DFT results

crystal  symmetry  system  functional  result  measured
Heusler Co2MnGe  -  -  MS-PBEl  net moment 1.2 μB per atom  saturation moment per atom 1.28 μB (L21, spontaneous magnetisation at 4.2 or 5 K)
MgNi6Mn  P-6m2, #187  -  PET-OMat-S (machine-learned potential)  energy of formation -0.1 eV per atom  -
YSc4InN6  P3m1  -  r2SCAN meta-GGA  volume 12 Å³ per atom  -
FeB-type MnB  Pnma  +1.5% biaxial strain in the (010) plane  DFT (PBEsol)  density of states within about 0.2 eV of the Fermi level 0.588 states/eV per atom; spin polarisation near the Fermi level 35.87 %; largest spin moment on one atom 1.853 μB; energy relative to the unstrained cell 5.079 meV/atom; mean in-plane stress, positive in tension 7.463 GPa  -